Task: estimate the SevenNet-0+D3(BJ) (machine-learned potential) result for CHP$_{5}$O$_{3}$ (space group Cc, #9) (remark: doubtful: it relaxed to a cell whose proportions differ from the given one's by over 8%).
Answer: VRH shear modulus G 16.86 GPa, polycrystalline Young's modulus (Hill) 43.25 GPa and Hill-averaged Poisson ratio 0.283

Task: estimate the MACE-MPA-0 (machine-learned potential) result for PtAg$_{7}$ (space group Fm$\bar{3}$m, #225).
Answer: VRH shear modulus G 32.49 GPa, polycrystalline Young's modulus (Hill) 87.84 GPa, elastic stiffness constant C$_{11}$ 123.1 GPa, elastic stiffness constant C$_{12}$ 86.80 GPa, elastic stiffness constant C$_{44}$ 47.92 GPa and Hill-averaged Poisson ratio 0.352

In experiments on Mg2GeO4 (spinel, Fd-3m), the shear modulus is 110 GPa (single crystal, 298 K).
Task: estimate the PBEsol result for Mg$_{2}$GeO$_{4}$ (space group P$\bar{3}$m1, #164).
Answer: VRH shear modulus G 63.76 GPa, polycrystalline Young's modulus (Hill) 161.5 GPa, elastic stiffness constant C$_{11}$ 173.5 GPa, elastic stiffness constant C$_{12}$ 72.96 GPa and elastic stiffness constant C$_{13}$ 61.92 GPa

Task: estimate the PET-MAD-S 1.6 (machine-learned potential) result for In$_{4}$AlP$_{2}$Sb$_{3}$ (space group Imm2, #44).
Answer: VRH shear modulus G 25.66 GPa, polycrystalline Young's modulus (Hill) 66.22 GPa, Hill-averaged Poisson ratio 0.290, calculated Vickers hardness (empirical relation) 3.875 GPa, isotropic aggregate V$_{P}$ 4.130 km/s and isotropic aggregate V$_{S}$ 2.245 km/s

Task: estimate the SevenNet-0 (machine-learned potential) result for Fe$_{5}$Al$_{2}$ (space group R$\bar{3}$m, #166).
Answer: VRH shear modulus G 52.68 GPa, polycrystalline Young's modulus (Hill) 140.5 GPa, elastic stiffness constant C$_{11}$ 222.2 GPa, elastic stiffness constant C$_{12}$ 85.81 GPa, elastic stiffness constant C$_{13}$ 91.65 GPa and elastic stiffness constant C$_{33}$ 297.6 GPa

Q: What does PBEsol give for InAlPBi (space group P3m1, #156) (on the lattice of InAlPSb)?
A: The VRH shear modulus G is 23.69 GPa, the polycrystalline Young's modulus (Hill) is 63.23 GPa, the elastic stiffness constant C$_{11}$ is 99.45 GPa, the elastic stiffness constant C$_{12}$ is 52.02 GPa, the elastic stiffness constant C$_{13}$ is 37.41 GPa and the elastic stiffness constant C$_{33}$ is 121.4 GPa.

Q: What does PET-MAD-S 1.6 (machine-learned potential) give for Si$_{5}$C$_{3}$Ge$_{2}$ (space group P3m1, #156)?
A: The VRH shear modulus G is 77.16 GPa, the polycrystalline Young's modulus (Hill) is 193.8 GPa, the elastic stiffness constant C$_{11}$ is 210.4 GPa, the elastic stiffness constant C$_{12}$ is 57.19 GPa, the elastic stiffness constant C$_{13}$ is 94.59 GPa and the elastic stiffness constant C$_{33}$ is 320.3 GPa.

Q: What does MACE-MPA-0 (machine-learned potential) give for Au$_{6}$Sn$_{5}$ (space group C2/m, #12)?
A: The VRH shear modulus G is 7.08 GPa, the polycrystalline Young's modulus (Hill) is 20.36 GPa, the Hill-averaged Poisson ratio is 0.438, the isotropic aggregate V$_{P}$ is 2.344 km/s, the isotropic aggregate V$_{S}$ is 0.778 km/s and the Debye temperature Θ$_{D}$ from the average sound velocity is 92.78 K.

Task: estimate the SevenNet-l3i5 (machine-learned potential) result for Na$_{6}$PNbS$_{8}$ (space group P$\bar{4}$m2, #115).
Answer: VRH shear modulus G 2.41 GPa, polycrystalline Young's modulus (Hill) 6.48 GPa, elastic stiffness constant C$_{11}$ 10.33 GPa, elastic stiffness constant C$_{12}$ 8.58 GPa, elastic stiffness constant C$_{13}$ 1.89 GPa and elastic stiffness constant C$_{33}$ 17.40 GPa

Task: estimate the PBEsol result for FeRh4ZnCd2 (space group P4/mmm) (remark: not the ground state).
Answer: VRH shear modulus G 54.87 GPa, polycrystalline Young's modulus (Hill) 149.8 GPa, elastic stiffness constant C$_{11}$ 284.1 GPa, elastic stiffness constant C$_{12}$ 104.4 GPa, elastic stiffness constant C$_{13}$ 167.6 GPa and elastic stiffness constant C$_{33}$ 219.9 GPa

Q: What does PET-OMat-S (machine-learned potential) give for TaRhNi$_{2}$ (space group P4/mmm, #123)?
A: The VRH shear modulus G is 99.55 GPa, the polycrystalline Young's modulus (Hill) is 260.1 GPa, the elastic stiffness constant C$_{11}$ is 333.5 GPa, the elastic stiffness constant C$_{12}$ is 196.1 GPa, the elastic stiffness constant C$_{13}$ is 167.8 GPa and the elastic stiffness constant C$_{33}$ is 295.8 GPa.

Task: estimate the PET-OMat-S (machine-learned potential) result for CaSn4Se5 (space group R-3m).
Answer: VRH shear modulus G 24.50 GPa, polycrystalline Young's modulus (Hill) 62.52 GPa, elastic stiffness constant C$_{11}$ 76.47 GPa, elastic stiffness constant C$_{12}$ 24.98 GPa, elastic stiffness constant C$_{13}$ 37.10 GPa and elastic stiffness constant C$_{33}$ 66.89 GPa

Task: estimate the PET-MAD-S 1.6 (machine-learned potential) result for Mg2Pb2P3As (space group C2) (on the lattice of Mg2Sn2P3As).
Answer: VRH shear modulus G 21.38 GPa, polycrystalline Young's modulus (Hill) 57.80 GPa, Hill-averaged Poisson ratio 0.352, isotropic aggregate V$_{P}$ 4.295 km/s, isotropic aggregate V$_{S}$ 2.053 km/s and Debye temperature Θ$_{D}$ from the average sound velocity 232.6 K

Task: estimate the PET-OMat-S+D3(BJ) (machine-learned potential) result for Hf$_{4}$ZrS$_{6}$Se$_{4}$ (space group P3m1, #156).
Answer: VRH shear modulus G 28.45 GPa, polycrystalline Young's modulus (Hill) 69.36 GPa, elastic stiffness constant C$_{11}$ 129.8 GPa, elastic stiffness constant C$_{12}$ 29.09 GPa, elastic stiffness constant C$_{13}$ 11.05 GPa and elastic stiffness constant C$_{33}$ 51.15 GPa

Task: estimate the PET-OMAD-S (machine-learned potential) result for Y$_{3}$Sc$_{3}$Al$_{2}$N$_{8}$ (space group R3m, #160).
Answer: VRH shear modulus G 120.6 GPa, polycrystalline Young's modulus (Hill) 298.8 GPa, elastic stiffness constant C$_{11}$ 358.3 GPa, elastic stiffness constant C$_{12}$ 124.5 GPa, elastic stiffness constant C$_{13}$ 87.80 GPa and elastic stiffness constant C$_{33}$ 402.3 GPa

Q: What does MACE-MPA-0 (machine-learned potential) give for CeRuSbO (space group P4/nmm, #129) (on the lattice of CeRuAsO)?
A: The VRH shear modulus G is 57.99 GPa, the polycrystalline Young's modulus (Hill) is 156.4 GPa, the elastic stiffness constant C$_{11}$ is 254.0 GPa, the elastic stiffness constant C$_{12}$ is 180.1 GPa, the elastic stiffness constant C$_{13}$ is 151.9 GPa and the elastic stiffness constant C$_{33}$ is 164.4 GPa.